According to r2SCAN, V_O near the nitrided SiO2/polar-face 4H-SiC interface (5.4 Å into the amorphous SiO2 film, measured from interface 2 (C-polar (000-1) surface of 4H-SiC in contact with nitrided SiO2), site with 2-fold coordination to Si) (remark: one site in one model; one charge is only metastable; the carrier is trapped on other atoms nearby; its rebonding leaves an atom further out short of a bond; not converged with the cell's size; the same calculation in HSE06 missed its lab check) has a thermodynamic charge-state transition energy (+2/+1) measured from the valence band top of 4H-SiC of -0.06 eV.